{"compound": "Ti5FeSb2", "space_group": "No. 140", "system": "(100)-oriented surface, top layer Ti, then Sb", "method": "DFT-r2SCAN", "vacuum work function [eV]": 4.02}
{"compound": "zinc-blende BN", "system": "interstitial Au (Au_{i}) diffusion, 1- charge state", "method": "RPA+ on HSE06's orbitals", "remark": "this method missed its lab check", "ΔEm for three-dimensional migration [eV]": 5.71}
{"compound": "Sr2CaMg", "space_group": "No. 99", "system": "(100)-oriented surface, top layer SrCa, then SrMg and, on the other side, top layer SrMg, then SrCa", "method": "DFT-r2SCAN", "average surface energy [J m-2]": 0.54, "mean tensile surface stress averaged over in-plane directions [N/m]": 0.2}
{"compound": "Ag5Pb2O6", "space_group": "No. 162", "system": "(11-20)-oriented surface, top layer Ag (out of Ag3Pb2), then 2 O and, on the other side, top layer O, then Ag2Pb2 (out of Ag3Pb2) and O", "method": "DFT-r2SCAN", "average surface energy [J m-2]": 0.56, "mean tensile surface stress averaged over in-plane directions [N/m]": 0.7}
{"compound": "Zr2Ni2InSb", "space_group": "No. 122", "system": "(001)-oriented surface, top layer half a plane of Ni, then Zr2InSb", "method": "DFT-r2SCAN", "γ_surf [J m-2]": 1.92}
{"compound": "Y3ScO6", "space_group": "Ia-3", "system": "Y on Sc's site, in the growth that favours it most", "method": "r²SCAN with HSE06 band edges", "remark": "Its formation energy is below zero at every Fermi level, so either the crystal takes up this defect in bulk, or a competing phase that would limit it isn't listed", "formation energy in the 0 charge state with the Fermi level at the valence band maximum [eV]": -0.25, "formation energy in the -1 charge state with the Fermi level at the valence band maximum [eV]": 4.90, "formation energy in the -2 charge state with the Fermi level at the valence band maximum [eV]": 10.18}
{"compound": "BaSn2O3", "space_group": "No. 15", "system": "(010)-oriented surface, top layer 2 Sn, then 2 O", "method": "DFT-r2SCAN", "lowest empty surface level below the bottom of the conduction band [eV]": 0.31, "azimuthally averaged tensile surface stress [N/m]": 0.0}
{"compound": "ScPdPtGa", "space_group": "F-43m", "system": "(100) surface, ending in ScGa over PdPt", "method": "DFT-r2SCAN", "vacuum work function [eV]": 3.41}
{"compound": "diamond cubic Si", "space_group": "Fd-3m", "system": "Ge on Si's site next to Zn on Si's site", "method": "DFT-HSE06", "remark": "shallow levels aren't counted", "most positive stable charge state [e]": 1, "lower limit of the stable charge-state range [e]": -2}
{"compound": "BaTa6O16", "space_group": "No. 38", "method": "DFT-r2SCAN", "calculated energy gap [eV]": 2.75}
{"compound": "CsHIF7", "space_group": "No. 2", "system": "neutral F monovacancy, 2i site at (0.47, 0.31, 0.66), F-rich conditions", "method": "DFT-r2SCAN", "unrelaxed formation energy E_f [eV]": 3.59, "net moment change [μ_B]": 1}
{"compound": "SrAg2NiF6", "space_group": "No. 14", "system": "(001)-oriented surface, top layer F, then 2 Ag, from the bulk band edges", "method": "DFT-HSE06", "ionization potential (IP) [eV]": 7.46}
{"compound": "wurtzite GaN", "space_group": "P63mc", "system": "Cd on Ga's site next to a vacancy of N", "method": "DFT-HSE06", "net magnetic moment of the defect with charge +2 [μ_B]": 0, "net magnetic moment of the defect with charge 0 [μ_B]": 0}
{"compound": "Sr2NiTeO6", "space_group": "No. 225", "system": "(100)-oriented surface, top layer half a plane of Sr2O2, then NiTeO4, Sr2O2 and NiTeO4, from the bulk band edges", "method": "r²SCAN+U", "E_vac − E_CBM [eV]": 1.63}
{"compound": "α-GaGeTe", "system": "(0001)-oriented surface, top layer Te, then Ga, from the bulk band edges", "method": "r²SCAN+rVV10", "E_vac − E_CBM [eV]": 3.99}
{"compound": "α-CuNb2O6", "system": "(010)-oriented surface, top layer half a plane of Cu, then O, O, Nb, O, O, Nb, O, O, Cu and O, from the bulk band edges", "method": "DFT-r2SCAN", "ionization potential (IP) [eV]": 6.46}